Relaxed structures from a DFT study of the reaction O-H* + Ge(OEt)4 → O-Ge(OEt)3* + EtOH (first ligand exchange) on α-cristobalite SiO2(101) with 4.9 single silanols per nm²

They can include metastable forms, forms that only their symmetry keeps from distorting, and reference structures, such as a clean host or a free molecule. Many lattices were held, and may come from another functional. Learned potentials proposed many of the starting structures, and made any amorphous part.

A slab (6 C, 1 Ge, 30 H, 67 O and 32 Si atoms), relaxed in r2SCAN+rVV10 with the first 40 atoms held:
136
Lattice="12.8567 0 0 -2.0524 12.6918 0 0 0 27.5" pbc="T T F"
H 7.08 2.814 6
H 3.353 5.987 6
H -0.375 9.16 6
H 8.755 12.333 6
H 1.73 0.184 6.474
H 10.859 3.357 6.474
H 7.132 6.53 6.474
H 3.405 9.703 6.474
O 5.86 1.102 7.332
O 2.133 4.275 7.332
O 11.262 7.448 7.332
O 7.535 10.621 7.332
Si 6.589 2.542 7.355
Si 2.862 5.715 7.355
Si -0.866 8.888 7.355
Si 8.264 12.061 7.355
Si 2.254 0.295 7.843
O 9.267 0.518 7.773
Si 11.383 3.467 7.843
O 5.539 3.691 7.773
Si 7.656 6.64 7.843
O 1.812 6.864 7.773
Si 3.929 9.813 7.843
O 10.941 10.037 7.773
O 0 2.816 7.898
O 9.129 5.989 7.898
O 5.402 9.162 7.898
O 1.675 12.335 7.898
Si 5.232 0.017 8.345
O 2.383 1.84 8.29
Si 1.505 3.19 8.345
O 11.512 5.013 8.29
Si 10.634 6.363 8.345
O 7.785 8.186 8.29
Si 6.907 9.536 8.345
O 4.058 11.358 8.29
O 7.806 2.577 8.414
O 4.078 5.75 8.414
O 0.351 8.923 8.414
O 9.481 12.096 8.414
Si 5.378 4.889 8.847
Si 10.774 11.237 8.849
Si 9.108 1.721 8.85
O 10.408 2.678 8.864
O 6.679 5.848 8.866
Si 1.653 8.067 8.86
O 2.956 9.021 8.865
O -0.774 12.187 8.868
O 5.24 0.65 9.829
O 1.541 3.832 9.823
O 10.681 7.012 9.819
O 6.904 10.174 9.831
O 5.19 4.269 10.327
O 10.508 10.658 10.332
O 8.942 1.151 10.354
O 1.483 7.517 10.374
O 0.135 2.13 11.239
O 9.21 5.339 11.199
Si 4.594 0.404 11.287
Si 0.89 3.563 11.269
Si 10.003 6.751 11.252
O 5.469 8.541 11.297
Si 6.271 9.948 11.297
O 1.782 11.667 11.276
O 3.575 1.609 11.635
O -0.151 4.755 11.603
O 8.98 7.951 11.587
O 5.278 11.165 11.671
Si 5.684 4.501 11.85
Si 11.065 10.825 11.842
Si 9.446 1.377 11.877
Si 1.943 7.705 11.92
O -0.321 10.176 11.923
O 10.909 0.754 12.133
O 7.163 3.899 12.103
O 9.567 2.945 12.25
O 5.803 6.075 12.164
O 3.416 7.096 12.178
O -1.644 12.381 12.247
Si 8.703 4.304 12.343
O 5.784 0.466 12.385
Si 12.469 1.087 12.373
O 2.047 3.605 12.398
O 11.153 6.747 12.39
Si 4.977 7.443 12.388
O 2.034 9.257 12.365
O 7.463 9.955 12.392
Si 1.167 10.63 12.37
Si -0.38 5.883 12.744
Si 8.765 9.067 12.742
O 8.388 0.626 12.839
Si 3.366 2.742 12.779
O 4.653 3.732 12.83
O 0.888 6.881 12.839
O 10.054 10.04 12.84
Si 5.06 12.324 12.778
O -0.142 1.759 13.84
O 8.915 5.009 13.804
O 1.156 11.375 13.794
O 5.248 7.991 13.892
H 9.824 4.973 14.138
H 6.176 8.115 14.141
H 0.764 1.692 14.179
O 3.028 2.094 14.222
O -0.732 5.16 14.164
H 8.725 7.411 14.246
O 8.415 8.321 14.152
O 4.854 11.659 14.236
H 6.634 2.566 14.298
H -0.365 4.279 14.307
H 3.66 1.466 14.625
H 1.627 11.055 14.595
H 3.677 9.194 15.024
H 1.212 8.723 15.149
H 7.714 1.744 15.443
C 6.894 2.464 15.354
O 5.082 0.832 15.625
H 7.265 3.431 15.706
H 6.274 9.953 15.719
Ge 3.951 12.025 15.699
C 3.101 9.419 15.925
O 2.685 10.814 15.898
H 6.809 12.386 15.903
H 2.154 7.505 16.01
C 1.865 8.56 16.01
H 4.9 2.79 16.108
C 5.69 2.036 16.158
H 7.865 10.2 16.44
C 6.793 10.347 16.598
H 3.748 9.268 16.797
C 6.484 11.814 16.781
H 1.301 8.769 16.921
O 5.08 12.039 17.033
H 5.947 1.871 17.209
H 6.488 9.773 17.476
H 6.997 12.22 17.657

A slab (6 C, 1 Ge, 30 H, 67 O and 32 Si atoms), relaxed in r2SCAN+rVV10 with the first 40 atoms held:
136
Lattice="12.8567 0 0 -2.0524 12.6918 0 0 0 27.5" pbc="T T F"
H 7.08 2.814 6
H 3.353 5.987 6
H -0.375 9.16 6
H 8.755 12.333 6
H 1.73 0.184 6.474
H 10.859 3.357 6.474
H 7.132 6.53 6.474
H 3.405 9.703 6.474
O 5.86 1.102 7.332
O 2.133 4.275 7.332
O 11.262 7.448 7.332
O 7.535 10.621 7.332
Si 6.589 2.542 7.355
Si 2.862 5.715 7.355
Si -0.866 8.888 7.355
Si 8.264 12.061 7.355
Si 2.254 0.295 7.843
O 9.267 0.518 7.773
Si 11.383 3.467 7.843
O 5.539 3.691 7.773
Si 7.656 6.64 7.843
O 1.812 6.864 7.773
Si 3.929 9.813 7.843
O 10.941 10.037 7.773
O 0 2.816 7.898
O 9.129 5.989 7.898
O 5.402 9.162 7.898
O 1.675 12.335 7.898
Si 5.232 0.017 8.345
O 2.383 1.84 8.29
Si 1.505 3.19 8.345
O 11.512 5.013 8.29
Si 10.634 6.363 8.345
O 7.785 8.186 8.29
Si 6.907 9.536 8.345
O 4.058 11.358 8.29
O 7.806 2.577 8.414
O 4.078 5.75 8.414
O 0.351 8.923 8.414
O 9.481 12.096 8.414
Si 10.773 11.237 8.847
Si 9.111 1.722 8.85
O 10.409 2.681 8.863
Si 5.378 4.891 8.854
O 6.68 5.847 8.865
Si 1.652 8.066 8.854
O 2.954 9.022 8.867
O -0.773 12.185 8.869
O 1.533 3.846 9.814
O 10.68 7.012 9.819
O 6.919 10.164 9.831
O 5.242 0.617 9.851
O 5.19 4.299 10.347
O 10.496 10.659 10.327
O 8.961 1.152 10.352
O 1.465 7.498 10.357
O 0.163 2.112 11.227
O 9.193 5.343 11.189
Si 9.995 6.748 11.249
Si 4.623 0.38 11.326
Si 0.887 3.562 11.257
O 5.468 8.531 11.29
Si 6.274 9.937 11.292
O 1.762 11.664 11.322
O -0.176 4.729 11.604
O 8.978 7.95 11.588
O 5.29 11.163 11.642
O 3.619 1.598 11.68
Si 11.044 10.817 11.838
Si 9.452 1.39 11.879
Si 5.68 4.518 11.877
Si 1.93 7.676 11.899
O -0.349 10.148 11.917
O 10.92 0.773 12.149
O 7.156 3.905 12.116
O 3.405 7.073 12.146
O 9.573 2.961 12.241
O 5.798 6.089 12.227
Si 8.697 4.311 12.342
O 2.02 9.232 12.337
O -1.644 12.37 12.254
O 5.786 0.37 12.449
Si 12.483 1.089 12.374
O 2.06 3.626 12.362
O 11.144 6.734 12.389
Si 4.953 7.456 12.394
O 7.454 9.934 12.398
Si 1.14 10.585 12.356
Si -0.394 5.864 12.74
O 8.384 0.652 12.826
Si 3.362 2.76 12.785
O 0.88 6.857 12.822
Si 8.758 9.055 12.754
O 10.039 10.042 12.843
Si 5.114 12.281 12.81
O 4.648 3.746 12.854
O -0.098 1.768 13.833
O 8.911 5.025 13.798
O 1.082 11.244 13.83
O 5.138 8.061 13.892
H 0.836 1.794 14.107
H 9.815 4.979 14.143
O 2.943 2.145 14.223
O -0.732 5.153 14.169
H 8.679 7.375 14.226
H 6.046 8.245 14.17
O 8.438 8.308 14.166
H -0.376 4.266 14.306
O 5.112 11.654 14.289
H 4.512 10.946 14.583
H 3.53 1.481 14.658
H 2.625 7.689 14.796
H 6.54 1.819 14.925
H -1.306 11.571 14.853
O 4.422 0.3 15.443
Ge 1.809 11.319 15.409
H 1.197 8.346 15.635
O 3.18 10.24 15.564
H 5.307 2.787 15.757
C 2.225 7.992 15.764
C 6.052 1.997 15.886
C -1.601 11.446 15.896
H 10.969 10.403 16.051
H 10.381 12.078 16.073
C 5.419 0.729 16.403
H 2.191 7.109 16.41
C 3.099 9.05 16.387
H 4.131 8.703 16.471
H 4.117 12.632 16.514
H 6.807 2.351 16.593
H 1.873 0.191 16.667
O 0.669 10.969 16.684
C -0.478 11.838 16.829
H 4.926 0.892 17.369
H 2.739 9.331 17.382
H -0.78 11.739 17.876

A slab (6 C, 1 Ge, 30 H, 67 O and 32 Si atoms), relaxed in r2SCAN+rVV10 with the first 40 atoms held:
136
Lattice="12.8567 0 0 -2.0524 12.6918 0 0 0 27.5" pbc="T T F"
H 7.08 2.814 6
H 3.353 5.987 6
H -0.375 9.16 6
H 8.755 12.333 6
H 1.73 0.184 6.474
H 10.859 3.357 6.474
H 7.132 6.53 6.474
H 3.405 9.703 6.474
O 5.86 1.102 7.332
O 2.133 4.275 7.332
O 11.262 7.448 7.332
O 7.535 10.621 7.332
Si 6.589 2.542 7.355
Si 2.862 5.715 7.355
Si -0.866 8.888 7.355
Si 8.264 12.061 7.355
Si 2.254 0.295 7.843
O 9.267 0.518 7.773
Si 11.383 3.467 7.843
O 5.539 3.691 7.773
Si 7.656 6.64 7.843
O 1.812 6.864 7.773
Si 3.929 9.813 7.843
O 10.941 10.037 7.773
O 0 2.816 7.898
O 9.129 5.989 7.898
O 5.402 9.162 7.898
O 1.675 12.335 7.898
Si 5.232 0.017 8.345
O 2.383 1.84 8.29
Si 1.505 3.19 8.345
O 11.512 5.013 8.29
Si 10.634 6.363 8.345
O 7.785 8.186 8.29
Si 6.907 9.536 8.345
O 4.058 11.358 8.29
O 7.806 2.577 8.414
O 4.078 5.75 8.414
O 0.351 8.923 8.414
O 9.481 12.096 8.414
Si 9.11 1.722 8.849
Si 10.773 11.238 8.848
O 10.409 2.68 8.863
Si 5.378 4.891 8.853
O 6.68 5.848 8.865
Si 1.651 8.066 8.854
O 2.954 9.021 8.867
O -0.772 12.184 8.869
O 1.536 3.846 9.813
O 10.681 7.011 9.82
O 6.92 10.167 9.83
O 5.243 0.617 9.851
O 5.19 4.299 10.346
O 10.5 10.667 10.334
O 8.954 1.152 10.35
O 1.464 7.498 10.357
O 0.164 2.108 11.219
O 9.194 5.344 11.194
Si 4.622 0.38 11.325
Si 0.887 3.558 11.254
Si 9.999 6.748 11.251
O 5.472 8.53 11.282
Si 6.275 9.939 11.289
O 1.76 11.664 11.318
O -0.177 4.725 11.598
O 8.986 7.953 11.591
O 5.288 11.16 11.644
O 3.62 1.6 11.68
Si 11.044 10.824 11.847
Si 9.447 1.388 11.876
Si 5.681 4.521 11.875
Si 1.93 7.675 11.898
O -0.349 10.154 11.932
O 10.916 0.77 12.136
O 7.156 3.906 12.116
O 3.408 7.076 12.139
O 9.571 2.959 12.239
O 5.801 6.091 12.224
Si 8.697 4.31 12.344
O 2.017 9.231 12.336
O -1.647 12.375 12.273
Si 12.476 1.093 12.369
O 2.057 3.622 12.362
O 11.149 6.731 12.391
Si 4.956 7.458 12.387
O 7.456 9.936 12.395
Si 1.144 10.589 12.359
O 5.784 0.366 12.451
Si -0.39 5.857 12.738
O 8.383 0.649 12.826
Si 3.364 2.762 12.785
O 0.883 6.85 12.82
Si 8.759 9.056 12.755
Si 5.112 12.278 12.813
O 4.646 3.752 12.851
O 10.039 10.046 12.852
O -0.123 1.79 13.823
O 8.911 5.02 13.802
O 1.104 11.254 13.829
O 5.14 8.068 13.882
H 0.805 1.809 14.113
H 9.816 4.975 14.146
O 2.95 2.151 14.225
O -0.726 5.138 14.163
H 8.676 7.378 14.23
H 6.048 8.25 14.165
O 8.432 8.31 14.166
H -0.395 4.238 14.281
O 5.112 11.655 14.294
H 4.506 10.961 14.607
H 3.541 1.496 14.667
H 2.716 7.779 14.724
H 6.554 1.797 14.907
H -1.046 11.075 15.304
Ge 1.795 11.341 15.425
O 4.418 0.318 15.474
H 1.219 8.394 15.47
H 5.341 2.798 15.731
C 2.234 8.035 15.667
O 3.185 10.298 15.657
C 6.076 2.001 15.868
H 1.631 0.707 16.096
H 2.151 7.123 16.266
C 5.432 0.751 16.415
C 3.05 9.063 16.407
C -0.793 11.286 16.351
H -0.046 0.298 16.475
H 4.118 12.646 16.534
H 6.841 2.357 16.562
H 4.076 8.716 16.552
O 0.581 10.92 16.609
C 0.995 0.043 16.69
H -1.39 10.618 16.978
H 4.949 0.94 17.381
H 2.614 9.292 17.385
H 1.195 0.235 17.747

A slab (6 C, 1 Ge, 30 H, 67 O and 32 Si atoms), relaxed in r2SCAN+rVV10 with the first 40 atoms held:
136
Lattice="12.8567 0 0 -2.0524 12.6918 0 0 0 27.5" pbc="T T F"
H 7.08 2.814 6
H 3.353 5.987 6
H -0.375 9.16 6
H 8.755 12.333 6
H 1.73 0.184 6.474
H 10.859 3.357 6.474
H 7.132 6.53 6.474
H 3.405 9.703 6.474
O 5.86 1.102 7.332
O 2.133 4.275 7.332
O 11.262 7.448 7.332
O 7.535 10.621 7.332
Si 6.589 2.542 7.355
Si 2.862 5.715 7.355
Si -0.866 8.888 7.355
Si 8.264 12.061 7.355
Si 2.254 0.294 7.843
O 9.266 0.518 7.774
Si 11.383 3.467 7.843
O 5.539 3.691 7.774
Si 7.656 6.64 7.843
O 1.812 6.864 7.774
Si 3.929 9.813 7.843
O 10.942 10.037 7.774
O 0 2.816 7.898
O 9.129 5.989 7.898
O 5.402 9.162 7.898
O 1.675 12.335 7.898
Si 5.232 0.017 8.345
O 2.383 1.84 8.29
Si 1.505 3.19 8.345
O 11.512 5.013 8.29
Si 10.634 6.363 8.345
O 7.785 8.186 8.29
Si 6.907 9.536 8.345
O 4.058 11.358 8.29
O 7.806 2.577 8.414
O 4.078 5.75 8.414
O 0.351 8.923 8.414
O 9.48 12.096 8.414
Si 10.771 11.237 8.846
Si 9.11 1.72 8.852
O 10.409 2.679 8.865
Si 5.378 4.89 8.853
O 6.68 5.848 8.866
Si 1.652 8.066 8.857
O 2.955 9.022 8.867
O -0.773 12.183 8.871
O 5.252 0.628 9.845
O 1.534 3.838 9.818
O 10.681 7.01 9.82
O 6.924 10.176 9.826
O 5.191 4.291 10.343
O 10.476 10.66 10.324
O 8.952 1.149 10.353
O 1.474 7.511 10.368
O 0.157 2.108 11.234
O 9.224 5.323 11.2
Si 4.625 0.37 11.313
Si 0.894 3.552 11.264
Si 10.011 6.737 11.255
O 5.499 8.512 11.262
Si 6.285 9.931 11.284
O 1.774 11.648 11.269
O -0.157 4.729 11.616
O 8.984 7.93 11.6
O 3.614 1.578 11.681
O 5.281 11.135 11.651
Si 11.043 10.81 11.827
Si 9.446 1.366 11.882
Si 5.69 4.504 11.87
Si 1.943 7.686 11.911
O -0.348 10.139 11.868
O 10.916 0.748 12.136
O 7.168 3.896 12.103
O 5.805 6.073 12.22
O 3.424 7.096 12.152
O 9.572 2.935 12.257
Si 8.709 4.293 12.348
Si 1.132 10.596 12.318
O -1.643 12.36 12.253
O 5.78 0.352 12.443
Si 12.476 1.074 12.371
O 2.067 3.605 12.371
O 11.167 6.738 12.389
Si 4.982 7.452 12.378
O 2.013 9.241 12.363
O 7.469 9.935 12.386
Si -0.375 5.867 12.748
O 8.383 0.619 12.829
Si 3.374 2.742 12.788
O 4.661 3.726 12.846
O 0.903 6.856 12.838
Si 8.765 9.048 12.752
O 10.055 10.026 12.844
Si 5.102 12.257 12.815
O -0.122 1.744 13.837
O 8.914 5.006 13.805
O 1.041 11.313 13.76
O 5.204 8.07 13.864
H 0.806 1.764 14.123
H 6.117 8.236 14.14
O 2.972 2.135 14.232
H 9.817 4.96 14.154
O -0.725 5.162 14.178
O 8.425 8.316 14.168
H -0.354 4.285 14.333
H 8.688 7.39 14.25
O 5.071 11.632 14.296
H 4.459 10.924 14.564
H 3.558 1.477 14.674
H 6.522 1.782 15.088
H -1.14 11.227 15.2
H 3.474 8.207 15.327
Ge 1.716 11.308 15.367
O 4.393 0.258 15.497
H 1.739 8.549 15.454
O 3.051 10.187 15.531
C 2.729 8.803 15.854
H 5.285 2.712 15.959
C 6.025 1.913 16.052
H 1.645 0.757 16.153
C -0.887 11.343 16.26
H -0.044 0.405 16.534
C 5.379 0.623 16.493
O 0.459 10.874 16.501
H 4.069 12.515 16.57
C 0.986 0.083 16.709
H 6.775 2.223 16.785
H -1.53 10.668 16.831
C 2.785 8.586 17.345
H 4.874 0.737 17.46
H 2.597 7.533 17.574
H 3.772 8.85 17.732
H 1.212 0.185 17.773
H 2.03 9.188 17.856

A slab (6 C, 1 Ge, 30 H, 67 O and 32 Si atoms), relaxed in r2SCAN+rVV10 with the first 40 atoms held:
136
Lattice="12.8567 0 0 -2.0524 12.6918 0 0 0 27.5" pbc="T T F"
H 7.08 2.814 6
H 3.353 5.987 6
H -0.375 9.16 6
H 8.755 12.333 6
H 1.73 0.184 6.474
H 10.859 3.357 6.474
H 7.132 6.53 6.474
H 3.405 9.703 6.474
O 5.86 1.102 7.332
O 2.133 4.275 7.332
O 11.262 7.448 7.332
O 7.535 10.621 7.332
Si 6.589 2.542 7.355
Si 2.862 5.715 7.355
Si -0.866 8.888 7.355
Si 8.264 12.061 7.355
Si 2.254 0.294 7.843
O 9.266 0.518 7.774
Si 11.383 3.467 7.843
O 5.539 3.691 7.774
Si 7.656 6.64 7.843
O 1.812 6.864 7.774
Si 3.929 9.813 7.843
O 10.942 10.037 7.774
O 0 2.816 7.898
O 9.129 5.989 7.898
O 5.402 9.162 7.898
O 1.675 12.335 7.898
Si 5.232 0.017 8.345
O 2.383 1.84 8.29
Si 1.505 3.19 8.345
O 11.512 5.013 8.29
Si 10.634 6.363 8.345
O 7.785 8.186 8.29
Si 6.907 9.536 8.345
O 4.058 11.358 8.29
O 7.806 2.577 8.414
O 4.078 5.75 8.414
O 0.351 8.923 8.414
O 9.48 12.096 8.414
Si 9.109 1.721 8.848
Si 5.381 4.893 8.847
Si 10.776 11.237 8.85
O 10.408 2.678 8.866
O 6.68 5.852 8.865
Si 1.651 8.065 8.856
O 2.955 9.02 8.867
O -0.774 12.189 8.869
O 5.229 0.643 9.832
O 1.548 3.817 9.833
O 10.667 7.017 9.819
O 6.915 10.174 9.83
O 8.94 1.142 10.347
O 5.211 4.292 10.335
O 10.524 10.659 10.335
O 1.462 7.488 10.354
O 9.218 5.353 11.226
Si 4.597 0.415 11.299
O 0.121 2.134 11.252
Si 0.895 3.556 11.282
Si 10.009 6.766 11.263
O 5.484 8.547 11.308
Si 6.281 9.953 11.295
O 1.791 11.679 11.336
O 3.587 1.626 11.648
O -0.136 4.756 11.613
O 8.989 7.963 11.621
O 5.284 11.174 11.646
Si 11.085 10.829 11.844
Si 9.455 1.373 11.864
Si 5.709 4.533 11.855
Si 1.958 7.678 11.889
O -0.307 10.174 11.938
O 10.909 0.73 12.121
O 7.177 3.906 12.121
O 3.429 7.049 12.098
O 9.585 2.941 12.226
O 5.838 6.101 12.194
O -1.622 12.388 12.244
O 2.072 9.235 12.294
O 5.802 0.49 12.38
Si 12.464 1.076 12.374
O 2.038 3.574 12.43
Si 8.722 4.299 12.355
O 11.174 6.763 12.386
Si 4.965 7.45 12.389
O 7.47 9.979 12.394
Si 1.191 10.59 12.389
Si -0.366 5.893 12.745
O 8.392 0.637 12.834
Si 3.394 2.763 12.793
O 4.661 3.773 12.821
O 0.913 6.876 12.837
Si 8.772 9.096 12.76
O 10.064 10.065 12.845
Si 5.07 12.328 12.754
O 8.941 4.957 13.835
O -0.174 1.728 13.854
O 5.124 8.015 13.899
O 1.155 11.208 13.872
H 9.86 4.947 14.148
H 0.714 1.63 14.224
H 6.646 2.47 14.206
O -0.741 5.185 14.168
H 6.023 8.207 14.197
O 8.423 8.394 14.189
O 4.847 11.655 14.207
O 3.157 2.128 14.263
H 8.761 7.502 14.332
H -0.319 4.339 14.358
H 1.853 11.067 14.543
H 3.933 1.749 14.72
H 7.412 12.382 14.982
C 6.554 2.343 15.289
O 5.596 1.271 15.535
H 5.065 3.873 15.565
H 7.533 2.054 15.69
H 6.74 4.426 15.712
Ge 4.183 12.325 15.684
C 6.055 3.605 15.943
H 8.557 11.405 15.91
O 2.787 11.302 16.015
C 7.703 12.085 15.992
H 6.25 10.501 16.161
H 10.075 0.284 16.54
H 1.249 12.622 16.488
C 6.563 11.399 16.707
C 1.772 11.768 16.935
O 5.439 12.292 16.897
H 6 3.486 17.028
H 1.063 10.939 17.007
H 6.858 11.092 17.715
H 5.081 0.274 18.227
C 2.338 12.119 18.291
H 2.87 11.269 18.724
H 1.526 12.403 18.966
